Calculated properties

Compound; Symmetry; Method; Lowest Γ-point phonon frequency excluding acoustic modes (imaginary reported as negative) [cm-1]; EPC constant λ; Electronic mean free path at room temperature [nm]
La2PtNiZn4; Amm2; GGA-PBEsol; 68.07; 0.455; 4.804